Calculated properties

diffusion of the Ti self-interstitial along the (011) twin boundary in C54 TiSi2, with a the shortest axis and c the longest by r²SCAN (remark: not checked against measurements) => defect segregation energy with respect to bulk TiSi2 (negative = bound) -1.57 eV